First-principles data

r²SCAN predicts that Au incorporated on the Si sublattice (Au<sub>Si</sub>) in β-Si<sub>3</sub>N<sub>4</sub> (charge -1, atom: N with 2 Si at 1.65 Å and 1 Au at 2.22 Å, 2.2 Å from the defect) (remark: the ground state's spin is unsure) has a N Bader charge q (ground state) of -2.07 e and a change in N Bader charge relative to the perfect crystal of 0.24 e.